First-principles data

Q: What does r2SCAN give for VNi2Ir8 (C2/m)?
A: The avg. Bader charge (V) is 1.38 e, the avg. Bader charge (Ni) is 0.28 e and the avg. Bader charge (Ir) is -0.24 e.

Q: What does r2SCAN give for Cs2Mo3O9(TeO3) (P63)?
A: The formation energy from the elements is -2.0 eV per atom.

Q: What does r2SCAN+rVV10 give for C6H10GdN3O11P2 (C2/c)?
A: The avg. Bader charge (Gd) is 2.34 e, the avg. Bader charge (C) is 0.52 e, the avg. Bader charge (P) is 3.68 e, the avg. Bader charge (O) is -1.21 e, the avg. Bader charge (N) is -0.57 e and the avg. Bader charge (H) is 0.22 e.

Q: What does r2SCAN give for TlNdAg2S3 (Pnma) (remark: 4f levels left out)?
A: The E_above_hull is 0.0 meV per atom, the ρ_calc is 6.58 g/cm³ and the ΔEf with SOC is -1.002 eV per atom.

Q: What does r2SCAN give for LiBa2NpO6 (C2/m)?
A: The ΔE to next CB is 1.02 eV, the effective mass of holes is 3.7 m0, the density of states effective mass of holes is 11 m0, the effective DOS Nv (T = 300 K) is 9.7e+20 per cm³ and the E(VB) − E(VB−1) is 0.00 eV.

Q: What does r2SCAN+U give for CuMoO3F2 (P21/m)?
A: The mean combined spin moment of each Cu atom and the polarization it induces is 1 μ_B.

Q: What does HSE06 give for MgMnVO4 (C2221)?
A: The calculated energy gap is 2.7 eV.

Q: What does r2SCAN+U give for PbVF6 (P-1)?
A: The F 2p orbital occupancy per atom is 5.5 and the mean energy of the filled fluorine 2p states measured from the valence band edge is -4.24 eV.

Q: What does r2SCAN+rVV10 give for Cs2Li2TiTe4 (C222)?
A: The incompressibility is 16 GPa.

Task: estimate the r2SCAN result for In3Se2S2 (C2/m).
Answer: closest In–S contact distance 2.66 Å and closest In–Se contact distance 2.70 Å

Q: What does r2SCAN shifted to the HSE06 gap + spin-orbit coupling give for CsKPbBr4 (I4mm)?
A: The index of refraction at 589 nm for light polarized perpendicular to the c-axis is 2.23 and the refractive index nc at 589 nm is 1.97.

Task: estimate the r2SCAN+rVV10 result for CrGeS3 (R-3).
Answer: Néel temperature 24 K, magnetic ordering temperature in the mean-field approximation 39 K, Curie-Weiss temperature θCW -27 K, spin wave (SW) bandwidth WSW 6.9 meV and maximum magnon propagation speed 2.3 km/s